According to hybrid DFT (HSE06), Be2SnSiAs4 (I-4) has a high-frequency dielectric constant of 10.2, a refractive index n of 3.19, a n_max − n_min of 0.051, a below-bandgap Fresnel reflectance of 0.273 and an electronic part of the polarisability (α_el) of 29.6 Å³ per formula unit.
According to hybrid DFT (HSE06), Ba2Hf3Se8 (C2/m) has a high-frequency dielectric constant of 6.23, a refractive index n of 2.50, a n_max − n_min of 0.308, a below-bandgap Fresnel reflectance of 0.183 and an electronic part of the polarisability (α_el) of 59.8 Å³ per formula unit.
At the hybrid DFT (HSE06) level, LiVO(AsO4) (lithium vanadyl arsenate) (Pnma) shows a high-frequency dielectric constant of 3.51, a refractive index n of 1.87, a n_max − n_min of 0.123, a below-bandgap Fresnel reflectance of 0.093 and an electronic part of the polarisability (α_el) of 9.88 Å³ per formula unit.
According to hybrid DFT (HSE06), BaMgSbF (P4/nmm) has a high-frequency dielectric constant of 6.32, a refractive index n of 2.51, a n_max − n_min of 0.416, a below-bandgap Fresnel reflectance of 0.185 and an electronic part of the polarisability (α_el) of 15.6 Å³ per formula unit.
According to hybrid DFT (HSE06), ZnInAlS4 (I-4) has a high-frequency dielectric constant of 4.94, a refractive index n of 2.22, a n_max − n_min of 0.033, a below-bandgap Fresnel reflectance of 0.144 and an electronic part of the polarisability (α_el) of 21.3 Å³ per formula unit.
At the hybrid DFT (HSE06) level, YAg3P2S8 (C2/c) shows a high-frequency dielectric constant of 5.28, a refractive index n of 2.30, a n_max − n_min of 0.148, a below-bandgap Fresnel reflectance of 0.155 and an electronic part of the polarisability (α_el) of 43.8 Å³ per formula unit.
According to hybrid DFT (HSE06), Ba2Sr3CaMg2Si4O16 (Pm) has a high-frequency dielectric constant of 3.06, a refractive index n of 1.75, a n_max − n_min of 0.039, a below-bandgap Fresnel reflectance of 0.074 and an electronic part of the polarisability (α_el) of 35.2 Å³ per formula unit.
According to hybrid DFT (HSE06), Rb2LiVO4 (Cmc21) has a high-frequency dielectric constant of 2.70, a refractive index n of 1.64, a n_max − n_min of 0.026, a below-bandgap Fresnel reflectance of 0.059 and an electronic part of the polarisability (α_el) of 11.7 Å³ per formula unit.
According to hybrid DFT (HSE06), MgCrO4·5H2O (P-1) has a high-frequency dielectric constant of 2.50, a refractive index n of 1.58, a n_max − n_min of 0.037, a below-bandgap Fresnel reflectance of 0.051 and an electronic part of the polarisability (α_el) of 14.7 Å³ per formula unit.
According to r2SCAN and r2SCAN+rVV10, SrSe3 (P-421m) has a high-frequency dielectric constant of 8.02, an ε_ionic of 8.12, a refractive index n of 2.83, a n_max − n_min of 0.022, a below-bandgap Fresnel reflectance of 0.228 and an electronic part of the polarisability (α_el) of 17.1 Å³ per formula unit.
At the r2SCAN+U and HSE06 level, FeInF6 (R-3) shows a high-frequency dielectric constant of 2.33, an ε_ionic of 4.47, a refractive index n of 1.53, a n_max − n_min of 0.019, a below-bandgap Fresnel reflectance of 0.043 and an electronic part of the polarisability (α_el) of 7.97 Å³ per formula unit.
At the r2SCAN and r2SCAN+rVV10 level, PdO2 (palladium(IV) oxide) (P-3m1) shows a high-frequency dielectric constant of 10.2, an ε_ionic of 3.47, a refractive index n of 3.20, a n_max − n_min of 1.438, a below-bandgap Fresnel reflectance of 0.274 and an electronic part of the polarisability (α_el) of 6.01 Å³ per formula unit.
According to hybrid DFT (HSE06), Cs2KYF6 (Fm-3m) has a high-frequency dielectric constant of 2.09, a refractive index n of 1.44, a n_max − n_min of 0.000, a below-bandgap Fresnel reflectance of 0.033 and an electronic part of the polarisability (α_el) of 13.3 Å³ per formula unit.
According to DFT (r2SCAN), Ba2BiSbO6 (R-3) has a high-frequency dielectric constant of 4.90, an ε_ionic of 25.8, a refractive index n of 2.21, a n_max − n_min of 0.031, a below-bandgap Fresnel reflectance of 0.143 and an electronic part of the polarisability (α_el) of 21.2 Å³ per formula unit.
At the hybrid DFT (HSE06) level, Y3AsO6 (Cmc21) shows a high-frequency dielectric constant of 3.78, a refractive index n of 1.94, a n_max − n_min of 0.030, a below-bandgap Fresnel reflectance of 0.103 and an electronic part of the polarisability (α_el) of 16.3 Å³ per formula unit.
According to DFT (r2SCAN), LiZnSb (lithium zinc antimonide) (F-43m) has a high-frequency dielectric constant of 12.5, an ε_ionic of 5.70, a refractive index n of 3.53, a n_max − n_min of 0.000, a below-bandgap Fresnel reflectance of 0.312 and an electronic part of the polarisability (α_el) of 12.1 Å³ per formula unit.
According to hybrid DFT (HSE06), Co2As2O5 (P-1) has a high-frequency dielectric constant of 3.87, a refractive index n of 1.97, a n_max − n_min of 0.096, a below-bandgap Fresnel reflectance of 0.106 and an electronic part of the polarisability (α_el) of 14.1 Å³ per formula unit.
According to r2SCAN and r2SCAN+rVV10, Ge2O3(SO4) (Pmn21) has a high-frequency dielectric constant of 2.57, an ε_ionic of 2.55, a refractive index n of 1.60, a n_max − n_min of 0.075, a below-bandgap Fresnel reflectance of 0.054 and an electronic part of the polarisability (α_el) of 11.5 Å³ per formula unit.
According to hybrid DFT (HSE06), Ba3SrTa2O9 (P63/mmc) has a high-frequency dielectric constant of 3.53, a refractive index n of 1.88, a n_max − n_min of 0.083, a below-bandgap Fresnel reflectance of 0.093 and an electronic part of the polarisability (α_el) of 27.2 Å³ per formula unit.
At the hybrid DFT (HSE06) level, La3MoO7 (Cmcm) shows a high-frequency dielectric constant of 4.61, a refractive index n of 2.15, a n_max − n_min of 0.017, a below-bandgap Fresnel reflectance of 0.133 and an electronic part of the polarisability (α_el) of 21.6 Å³ per formula unit.
According to DFT (r2SCAN), BaPt(AsO4)2 (C2/m) has a high-frequency dielectric constant of 3.80, an ε_ionic of 6.56, a refractive index n of 1.95, a n_max − n_min of 0.117, a below-bandgap Fresnel reflectance of 0.104 and an electronic part of the polarisability (α_el) of 20.1 Å³ per formula unit.
At the hybrid DFT (HSE06) level, SnIr2S5 (P2/m) shows a high-frequency dielectric constant of 9.09, a refractive index n of 3.02, a n_max − n_min of 0.427, a below-bandgap Fresnel reflectance of 0.252 and an electronic part of the polarisability (α_el) of 27.0 Å³ per formula unit.
According to DFT (r2SCAN), CdV2O6 (cadmium metavanadate) (C2/m) has a high-frequency dielectric constant of 4.34, an ε_ionic of 7.44, a refractive index n of 2.08, a n_max − n_min of 0.208, a below-bandgap Fresnel reflectance of 0.124 and an electronic part of the polarisability (α_el) of 15.4 Å³ per formula unit.
At the r2SCAN+U and HSE06 level, MnSn(PO4)2 (P21/m) shows a high-frequency dielectric constant of 2.88, an ε_ionic of 4.19, a refractive index n of 1.70, a n_max − n_min of 0.034, a below-bandgap Fresnel reflectance of 0.067 and an electronic part of the polarisability (α_el) of 13.6 Å³ per formula unit.
According to r2SCAN and HSE06, BaCu2Si2O7 (Pnma) has a high-frequency dielectric constant of 3.15, an ε_ionic of 5.41, a refractive index n of 1.78, a n_max − n_min of 0.074, a below-bandgap Fresnel reflectance of 0.078 and an electronic part of the polarisability (α_el) of 15.6 Å³ per formula unit.
At the hybrid DFT (HSE06) level, BaCaMgSbAs (Cmc21) shows a high-frequency dielectric constant of 8.33, a refractive index n of 2.89, a n_max − n_min of 0.062, a below-bandgap Fresnel reflectance of 0.236 and an electronic part of the polarisability (α_el) of 25.8 Å³ per formula unit.
At the hybrid DFT (HSE06) level, B4TeO8 (C2/c) shows a high-frequency dielectric constant of 3.62, a refractive index n of 1.90, a n_max − n_min of 0.154, a below-bandgap Fresnel reflectance of 0.097 and an electronic part of the polarisability (α_el) of 12.5 Å³ per formula unit.
At the DFT (r2SCAN) level, CsCuO2 (Cmcm) shows a high-frequency dielectric constant of 3.65, an ε_ionic of 3.23, a refractive index n of 1.91, a n_max − n_min of 0.745, a below-bandgap Fresnel reflectance of 0.098 and an electronic part of the polarisability (α_el) of 9.82 Å³ per formula unit.
According to hybrid DFT (HSE06), Ba3Al2HfO8 (P-3m1) has a high-frequency dielectric constant of 3.49, a refractive index n of 1.87, a n_max − n_min of 0.035, a below-bandgap Fresnel reflectance of 0.091 and an electronic part of the polarisability (α_el) of 22.9 Å³ per formula unit.
At the DFT (r2SCAN) level, Ca2SnGeN4 (Pmn21) shows a high-frequency dielectric constant of 5.54, an ε_ionic of 5.44, a refractive index n of 2.35, a n_max − n_min of 0.243, a below-bandgap Fresnel reflectance of 0.163 and an electronic part of the polarisability (α_el) of 17.5 Å³ per formula unit.
According to hybrid DFT (HSE06), Na3As (trisodium arsenide) (P63/mmc) has a high-frequency dielectric constant of 7.36, a refractive index n of 2.71, a n_max − n_min of 0.027, a below-bandgap Fresnel reflectance of 0.213 and an electronic part of the polarisability (α_el) of 16.0 Å³ per formula unit.
According to r2SCAN and r2SCAN+rVV10, BaB2Se4 (Cccm) has a high-frequency dielectric constant of 5.24, an ε_ionic of 3.11, a refractive index n of 2.29, a n_max − n_min of 0.205, a below-bandgap Fresnel reflectance of 0.154 and an electronic part of the polarisability (α_el) of 23.8 Å³ per formula unit.